Calculated properties

PBEsol predicts that nitrogen incorporated on the silicon sublattice in B20 cobalt monosilicide in P2₁3, cubic (remark: not checked against measurements) has a lowest eigenvalue of the elastic dipole tensor (positive for lattice expansion) of 0.1 eV, an intermediate principal elastic dipole component (sign convention: positive = expansive) of 0.1 eV and a highest principal component of the elastic dipole tensor, P_max (positive for expansion of the host) of 0.4 eV. DD-r2SCAN predicts that Zn on Si's site next to interstitial Cu in diamond cubic Si in Fd-3m (in its lowest form at each charge) has a minimum eigenvalue of the elastic dipole tensor P(q = -1), electron chemical potential at the VBM (positive for a defect that expands the host) of 3.0 eV, an elastic dipole P_mid (intermediate eigenvalue, positive for outward expansion of the crystal), charge -1, E_F = VBM of 3.0 eV and a largest eigenvalue of the defect force-dipole tensor at charge -1, with the Fermi level at the valence band edge (positive when the defect expands the lattice) of 5.7 eV. r²SCAN gives a vacancy–indium defect pair (V_Al–In_Al) in 2H-aluminum nitride (in the lowest form on its migration path) (remark: a rival form or path lies close; not checked against measurements) a minimum eigenvalue of the elastic dipole tensor P(q = -3), electron chemical potential at the VBM (positive for a defect that expands the host) of -5.9 eV, an elastic dipole P_mid (intermediate eigenvalue, positive for outward expansion of the crystal), charge -3, E_F = VBM of 33.5 eV and a largest eigenvalue of the defect force-dipole tensor at charge -3, with the Fermi level at the valence band edge (positive when the defect expands the lattice) of 33.5 eV. HSE06 gives a hydrogen–hydrogen defect pair (Hᵢ–Hᵢ) in beta-silicon nitride (in its lowest form at each charge) (remark: the pair may not be bound; not checked against measurements) a minimum eigenvalue of the elastic dipole tensor P(q = -2), electron chemical potential at the VBM (positive for a defect that expands the host) of 6.0 eV, an elastic dipole P_mid (intermediate eigenvalue, positive for outward expansion of the crystal), charge -2, E_F = VBM of 13.2 eV and a largest eigenvalue of the defect force-dipole tensor at charge -2, with the Fermi level at the valence band edge (positive when the defect expands the lattice) of 18.4 eV. r²SCAN gives interstitial oxygen in baddeleyite-type hafnium oxide (in its lowest form at each charge) (remark: not checked against measurements) a minimum eigenvalue of the elastic dipole tensor P(q = -2), electron chemical potential at the VBM (positive for a defect that expands the host) of 0.8 eV, an elastic dipole P_mid (intermediate eigenvalue, positive for outward expansion of the crystal), charge -2, E_F = VBM of 1.4 eV and a largest eigenvalue of the defect force-dipole tensor at charge -2, with the Fermi level at the valence band edge (positive when the defect expands the lattice) of 12.2 eV. DD-r2SCAN predicts that an oxygen–nitrogen defect pair (O_C–N_C) in C (carbon) in Fd3̄m, cubic (in its lowest form at each charge) has a minimum eigenvalue of the elastic dipole tensor P(q = -1), electron chemical potential at the VBM (positive for a defect that expands the host) of -8.6 eV, an elastic dipole P_mid (intermediate eigenvalue, positive for outward expansion of the crystal), charge -1, E_F = VBM of 19.4 eV and a largest eigenvalue of the defect force-dipole tensor at charge -1, with the Fermi level at the valence band edge (positive when the defect expands the lattice) of 27.8 eV. RPBE predicts that Al on Ir's site next to a vacancy of Ir in fcc Ir in Fm-3m (in the lowest form on its migration path) (remark: the same calculation in PBEsol missed its lab check) has a lowest eigenvalue of the elastic dipole tensor (positive for lattice expansion) of -12.3 eV, an intermediate principal elastic dipole component (sign convention: positive = expansive) of -11.9 eV and a highest principal component of the elastic dipole tensor, P_max (positive for expansion of the host) of -10.9 eV. HSEsol gives a zinc–lithium defect pair (Zn_Ga–Li_Zn) in InGaZnO₄ (IGZO) in P2/m, monoclinic (with its cations ordered, in its lowest form at each charge) (remark: not checked against measurements) a lowest eigenvalue of the elastic dipole tensor in charge state 0 (positive for lattice expansion) of 2.5 eV, a second-largest principal component of the elastic dipole tensor for charge state 0 (positive if the defect expands the lattice) of 4.7 eV and a highest principal component of the elastic dipole tensor, P_max (charge state 0, positive for expansion of the host) of 12.9 eV. r²SCAN gives an arsenic-site vacancy in zinc-blende aluminum arsenide (in its lowest form at each charge) (remark: not checked against measurements) a minimum eigenvalue of the elastic dipole tensor P(q = -1), electron chemical potential at the VBM (positive for a defect that expands the host) of -16.0 eV, an elastic dipole P_mid (intermediate eigenvalue, positive for outward expansion of the crystal), charge -1, E_F = VBM of -16.0 eV and a largest eigenvalue of the defect force-dipole tensor at charge -1, with the Fermi level at the valence band edge (positive when the defect expands the lattice) of -2.0 eV. DD-r2SCAN gives a titanium-site vacancy in anatase (titanium dioxide) (in its lowest form at each charge) (remark: a doubtful state; the supercell may bias an open shell's anisotropy; not checked against measurements) a lowest eigenvalue of the elastic dipole tensor in charge state 0 (positive for lattice expansion) of 6.0 eV, a second-largest principal component of the elastic dipole tensor for charge state 0 (positive if the defect expands the lattice) of 8.1 eV and a highest principal component of the elastic dipole tensor, P_max (charge state 0, positive for expansion of the host) of 10.2 eV. DD-r2SCAN gives magnesium incorporated on the copper sublattice in Cu₂O (cuprous oxide) in Pn3̄m, cubic (in its lowest form at each charge) (remark: not checked against measurements) a minimum eigenvalue of the elastic dipole tensor P(q = +1), electron chemical potential at the VBM (positive for a defect that expands the host) of -10.3 eV, an elastic dipole P_mid (intermediate eigenvalue, positive for outward expansion of the crystal), charge +1, E_F = VBM of -9.0 eV and a largest eigenvalue of the defect force-dipole tensor at charge +1, with the Fermi level at the valence band edge (positive when the defect expands the lattice) of -7.6 eV. r²SCAN gives zinc incorporated on the silicon sublattice in sinoite (disilicon dinitride oxide) (in its lowest form at each charge) (remark: not checked against measurements) a minimum eigenvalue of the elastic dipole tensor P(q = -2), electron chemical potential at the VBM (positive for a defect that expands the host) of 9.3 eV, an elastic dipole P_mid (intermediate eigenvalue, positive for outward expansion of the crystal), charge -2, E_F = VBM of 13.8 eV and a largest eigenvalue of the defect force-dipole tensor at charge -2, with the Fermi level at the valence band edge (positive when the defect expands the lattice) of 17.2 eV. r²SCAN predicts that chromium incorporated on the zirconium sublattice in baddeleyite (zirconia) (in its lowest form at each charge) (remark: the supercell may bias an open shell's anisotropy; not checked against measurements) has a lowest eigenvalue of the elastic dipole tensor in charge state 0 (positive for lattice expansion) of -14.2 eV, a second-largest principal component of the elastic dipole tensor for charge state 0 (positive if the defect expands the lattice) of -5.4 eV and a highest principal component of the elastic dipole tensor, P_max (charge state 0, positive for expansion of the host) of 0.6 eV. PBEsol gives interstitial S in α-quartz SiO2 in P3221 (in the lowest form on its migration path) (remark: a rival form or path lies close; not checked against measurements) a lowest eigenvalue of the elastic dipole tensor in charge state 0 (positive for lattice expansion) of 1.7 eV, a second-largest principal component of the elastic dipole tensor for charge state 0 (positive if the defect expands the lattice) of 3.8 eV and a highest principal component of the elastic dipole tensor, P_max (charge state 0, positive for expansion of the host) of 17.4 eV. r²SCAN predicts that a vacancy–tungsten defect pair (V_Zr–W_Hf) in ordered Hf₀.₅Zr₀.₅O₂ in Pc, monoclinic (an ordered alloy, in its lowest form at each charge) (remark: the supercell may bias an open shell's anisotropy; not checked against measurements) has a minimum eigenvalue of the elastic dipole tensor P(q = -4), electron chemical potential at the VBM (positive for a defect that expands the host) of 0.1 eV, an elastic dipole P_mid (intermediate eigenvalue, positive for outward expansion of the crystal), charge -4, E_F = VBM of 14.6 eV and a largest eigenvalue of the defect force-dipole tensor at charge -4, with the Fermi level at the valence band edge (positive when the defect expands the lattice) of 17.4 eV. r²SCAN gives Cd on In's site in bixbyite In2O3 in Ia-3 (in its lowest form at each charge) (remark: not checked against measurements) a minimum eigenvalue of the elastic dipole tensor P(q = -1), electron chemical potential at the VBM (positive for a defect that expands the host) of 3.3 eV, an elastic dipole P_mid (intermediate eigenvalue, positive for outward expansion of the crystal), charge -1, E_F = VBM of 4.4 eV and a largest eigenvalue of the defect force-dipole tensor at charge -1, with the Fermi level at the valence band edge (positive when the defect expands the lattice) of 4.5 eV. PBEsol predicts that a tellurium-vacancy complex (V_Ge–Te_Ge) in diamond-cubic germanium in Fd3̄m, cubic (in the lowest form on its migration path) (remark: the same calculation in r2SCAN missed its lab check) has a minimum eigenvalue of the elastic dipole tensor P(q = -2), electron chemical potential at the VBM (positive for a defect that expands the host) of -4.4 eV, an elastic dipole P_mid (intermediate eigenvalue, positive for outward expansion of the crystal), charge -2, E_F = VBM of -4.1 eV and a largest eigenvalue of the defect force-dipole tensor at charge -2, with the Fermi level at the valence band edge (positive when the defect expands the lattice) of -4.1 eV. HSE06 predicts that a vacancy–germanium defect pair (V_In–Ge_In) in zinc-blende indium phosphide in F4̄3m, cubic (in the lowest form on its migration path) (remark: the same calculation in r2SCAN missed its lab check) has a minimum eigenvalue of the elastic dipole tensor P(q = -2), electron chemical potential at the VBM (positive for a defect that expands the host) of -14.8 eV, an elastic dipole P_mid (intermediate eigenvalue, positive for outward expansion of the crystal), charge -2, E_F = VBM of -14.3 eV and a largest eigenvalue of the defect force-dipole tensor at charge -2, with the Fermi level at the valence band edge (positive when the defect expands the lattice) of -12.1 eV. r²SCAN gives interstitial H next to interstitial H in rhombohedral LaAlO3 in R-3c (in its lowest form at each charge) (remark: rough, as the host's stress is far from linear; not checked against measurements) a lowest eigenvalue of the elastic dipole tensor in charge state 0 (positive for lattice expansion) of 2.9 eV, a second-largest principal component of the elastic dipole tensor for charge state 0 (positive if the defect expands the lattice) of 11.7 eV and a highest principal component of the elastic dipole tensor, P_max (charge state 0, positive for expansion of the host) of 15.6 eV. DD-r2SCAN predicts that Ti on Ga's site next to interstitial O in beta-Ga2O3 in C2/m (in its lowest form at each charge) (remark: not checked against measurements) has a minimum eigenvalue of the elastic dipole tensor P(q = -1), electron chemical potential at the VBM (positive for a defect that expands the host) of 9.9 eV, an elastic dipole P_mid (intermediate eigenvalue, positive for outward expansion of the crystal), charge -1, E_F = VBM of 17.3 eV and a largest eigenvalue of the defect force-dipole tensor at charge -1, with the Fermi level at the valence band edge (positive when the defect expands the lattice) of 18.3 eV. r²SCAN gives a manganese-vacancy complex (V_Au–Mn_Au) in fcc gold (in the lowest form on its migration path) (remark: a rival form or path lies close; the same calculation in PBEsol missed its lab check) a lowest eigenvalue of the elastic dipole tensor (positive for lattice expansion) of -9.3 eV, an intermediate principal elastic dipole component (sign convention: positive = expansive) of -9.1 eV and a highest principal component of the elastic dipole tensor, P_max (positive for expansion of the host) of -9.1 eV. r²SCAN predicts that arsenic on the gallium site in CuAu-type In₀.₅Ga₀.₅As (an ordered alloy, in its lowest form at each charge) (remark: not checked against measurements) has a minimum eigenvalue of the elastic dipole tensor P(q = +1), electron chemical potential at the VBM (positive for a defect that expands the host) of 2.0 eV, an elastic dipole P_mid (intermediate eigenvalue, positive for outward expansion of the crystal), charge +1, E_F = VBM of 5.1 eV and a largest eigenvalue of the defect force-dipole tensor at charge +1, with the Fermi level at the valence band edge (positive when the defect expands the lattice) of 5.1 eV. DD-r2SCAN gives a vacancy–nitrogen defect pair (V_P–N_P) in cubic gallium phosphide (in its lowest form at each charge) (remark: not checked against measurements) a minimum eigenvalue of the elastic dipole tensor P(q = +3), electron chemical potential at the VBM (positive for a defect that expands the host) of -3.1 eV, an elastic dipole P_mid (intermediate eigenvalue, positive for outward expansion of the crystal), charge +3, E_F = VBM of -1.7 eV and a largest eigenvalue of the defect force-dipole tensor at charge +3, with the Fermi level at the valence band edge (positive when the defect expands the lattice) of 3.4 eV. DD-r2SCAN predicts that a hydrogen–phosphorus defect pair (Hᵢ–P_N) in wurtzite gallium nitride (in its lowest form at each charge) (remark: not checked against measurements) has a minimum eigenvalue of the elastic dipole tensor P(q = +1), electron chemical potential at the VBM (positive for a defect that expands the host) of 21.2 eV, an elastic dipole P_mid (intermediate eigenvalue, positive for outward expansion of the crystal), charge +1, E_F = VBM of 26.2 eV and a largest eigenvalue of the defect force-dipole tensor at charge +1, with the Fermi level at the valence band edge (positive when the defect expands the lattice) of 31.5 eV. HSE06 gives gold incorporated on the aluminum sublattice in alpha-alumina in R3̄c, rhombohedral (in its lowest form at each charge) (remark: not checked against measurements) a minimum eigenvalue of the elastic dipole tensor P(q = -2), electron chemical potential at the VBM (positive for a defect that expands the host) of 11.0 eV, an elastic dipole P_mid (intermediate eigenvalue, positive for outward expansion of the crystal), charge -2, E_F = VBM of 35.4 eV and a largest eigenvalue of the defect force-dipole tensor at charge -2, with the Fermi level at the valence band edge (positive when the defect expands the lattice) of 35.4 eV. DD-r2SCAN gives boron incorporated on the carbon sublattice in 4H-silicon carbide (in its lowest form at each charge) (remark: not checked against measurements) a lowest eigenvalue of the elastic dipole tensor in charge state 0 (positive for lattice expansion) of 0.6 eV, a second-largest principal component of the elastic dipole tensor for charge state 0 (positive if the defect expands the lattice) of 10.3 eV and a highest principal component of the elastic dipole tensor, P_max (charge state 0, positive for expansion of the host) of 10.3 eV. HSE06 gives a hydrogen–vacancy defect pair (Hᵢ–V_Zr) in zircon (ZrSiO₄) (in its lowest form at each charge) (remark: not checked against measurements) a minimum eigenvalue of the elastic dipole tensor P(q = -1), electron chemical potential at the VBM (positive for a defect that expands the host) of -0.5 eV, an elastic dipole P_mid (intermediate eigenvalue, positive for outward expansion of the crystal), charge -1, E_F = VBM of 10.6 eV and a largest eigenvalue of the defect force-dipole tensor at charge -1, with the Fermi level at the valence band edge (positive when the defect expands the lattice) of 15.0 eV. PBEsol predicts that Si on Ti's site next to a vacancy of Ti in α-Ti in P63/mmc (in the lowest form on its migration path) (remark: a rival form or path lies close; this method missed its lab check) has a lowest eigenvalue of the elastic dipole tensor (positive for lattice expansion) of -12.6 eV, an intermediate principal elastic dipole component (sign convention: positive = expansive) of -10.4 eV and a highest principal component of the elastic dipole tensor, P_max (positive for expansion of the host) of -7.2 eV. DD-r2SCAN predicts that Ga on Si's site next to interstitial H in zinc-blende SiGe in F-43m (an ordered alloy, in its lowest form at each charge) (remark: not checked against measurements) has a lowest eigenvalue of the elastic dipole tensor in charge state 0 (positive for lattice expansion) of 5.7 eV, a second-largest principal component of the elastic dipole tensor for charge state 0 (positive if the defect expands the lattice) of 5.8 eV and a highest principal component of the elastic dipole tensor, P_max (charge state 0, positive for expansion of the host) of 8.7 eV. DD-r2SCAN gives interstitial fluorine in cubic calcium fluoride (in its lowest form at each charge) (remark: the supercell may bias an open shell's anisotropy; not checked against measurements) a lowest eigenvalue of the elastic dipole tensor in charge state 0 (positive for lattice expansion) of 1.0 eV, a second-largest principal component of the elastic dipole tensor for charge state 0 (positive if the defect expands the lattice) of 4.9 eV and a highest principal component of the elastic dipole tensor, P_max (charge state 0, positive for expansion of the host) of 4.9 eV. DD-r2SCAN predicts that nickel incorporated on the lanthanum sublattice in hexagonal lanthanum oxide (in its lowest form at each charge) (remark: the supercell may bias an open shell's anisotropy; not checked against measurements) has a minimum eigenvalue of the elastic dipole tensor P(q = -1), electron chemical potential at the VBM (positive for a defect that expands the host) of -6.6 eV, an elastic dipole P_mid (intermediate eigenvalue, positive for outward expansion of the crystal), charge -1, E_F = VBM of -5.0 eV and a largest eigenvalue of the defect force-dipole tensor at charge -1, with the Fermi level at the valence band edge (positive when the defect expands the lattice) of -0.2 eV. r²SCAN gives Cu on Zn's site next to Li on Zn's site in wurtzite ZnO in P63mc (in its lowest form at each charge) (remark: not checked against measurements) a lowest eigenvalue of the elastic dipole tensor in charge state 0 (positive for lattice expansion) of -5.0 eV, a second-largest principal component of the elastic dipole tensor for charge state 0 (positive if the defect expands the lattice) of -4.8 eV and a highest principal component of the elastic dipole tensor, P_max (charge state 0, positive for expansion of the host) of -2.5 eV.